DFT results

## cubic scandia [Ia3̄], Sc-site Sr (SrSc) (site 1 of 2), 1 in 16
DFT-HSE06 results
substitutional energy: 6.41 eV

## Sc₂VAlO₆ [R3], Al-site Ge (Ge(Al)), 1 in 4
DFT-HSE06 results
substitutional energy: 4.69 eV

## Y₂Cu₃Zn₄Al [P4̄m2], Al-site Ga (GaAl), 1 in 4
DFT-HSE06 results
substitutional energy: -0.07 eV

## α-diplatinum silicide, Si-site Ag (AgSi), 1 in 8
optB86b-vdW results
remark: doubtful: it includes the strain energy of another functional's geometry
substitutional energy: 3.09 eV

## InTe [Fm-3m], Na substituting for In, 1 in 16
DFT-r2SCAN results
substitutional energy: -1.32 eV

## La₂Au₄GaGe₃ [C222], Ge-site As (AsGe) (4-fold site), 1 in 9
DFT-HSE06 results
substitutional energy: 0.02 eV

## Ta4Ir5 [I4/mmm], Cu substituting for Ir (next to 6 Ir and 6 Ta), 1 in 15
DFT-HSE06 results
substitutional energy: 1.97 eV

## Cu2ZnSiS4 [Pmn21], Cd substituting for Si, 1 in 4
DFT (LDA) results
remark: doubtful: it includes the strain energy of another functional's geometry
substitutional energy: 2.00 eV

## Ag₂HgSiS₂Se₂ [Fmm2], S-site Te (TeS), 1 in 8
DFT-r2SCAN results
substitutional energy: 0.65 eV

## Cd₃HgS₄ [P4̄3m], Hg-site Al (AlHg), 1 in 4
PET-MAD-S 1.6 (machine-learned potential) results
substitutional energy: -2.23 eV

## Cu₃Zn [I4/mmm], Cu-site Au (AuCu) (site 2 of 2), 1 in 24
PET-OMat-S (machine-learned potential) results
substitutional energy: -0.10 eV

## CsCuS [Cmcm], S-site Cl (ClS), 1 in 12
DFT-PBEsol results
remark: doubtful
substitutional energy: 1.14 eV

## K₂Mo₃As₃ [P6̄m2], Mo-site vanadium (site 2 of 2), 1 in 12
r2SCAN+SOC results
remark: doubtful: it includes the strain energy of another functional's geometry
substitutional energy: -0.23 eV

## Pb₄Cd₂SnTe₇ [Cm], Pb-site Ga (GaPb) (site 2 of 4), 1 in 12
DFT (LDA) results
substitutional energy: 0.44 eV

## aluminum diboride [P6/mmm], Al-site Rh (RhAl), 1 in 18
DFT-r2SCAN results
remark: doubtful
substitutional energy: 0.38 eV

## InAlAsSb [P3m1], In-site Mg (MgIn) (next to 1 As and 3 Sb), 1 in 8
DFT-HSE06 results
substitutional energy: -0.11 eV

## SrAl2Te4 [Cccm], Sn substituting for Al, 1 in 8
PET-MAD-S 1.6+D3(BJ) (machine-learned potential) results
substitutional energy: 1.39 eV

## BeCd₃S₄ [P4̄3m], S-site Se (SeS), 1 in 16
r2SCAN+rVV10 results
remark: doubtful: it includes the strain energy of another functional's geometry
substitutional energy: 0.37 eV

## chalcopyrite silver indium diselenide [I4̄2d], Ag-site Ni (NiAg), 1 in 8
DFT-PBEsol results
substitutional energy: 0.54 eV

## Ag₂Cu [P3̄m1], Ag-site Pb (PbAg) (site 2 of 3), 1 in 24
MACE-MPA-0 (machine-learned potential) results
substitutional energy: 0.54 eV

## barium iron tantalate [Fm3̄m], Fe-site Ni (NiFe), 1 in 4
DFT-r2SCAN results
remark: not the ground state
substitutional energy: 2.15 eV

## Sn₄SeTe₃ [P2/c], Se-site N (NSe), 1 in 4
LAK results
remark: doubtful: it includes the strain energy of another functional's geometry
substitutional energy: 0.81 eV

## CsLiMgS₂ [C2/m], S-site P (PS) (5-fold site), 1 in 12
DFT-r2SCAN results
substitutional energy: 3.34 eV

## hexagonal Ga2S3 [P61], Li substituting for Ga (site 1 of 2), 1 in 12
PET-OMat-S (machine-learned potential) results
substitutional energy: 0.18 eV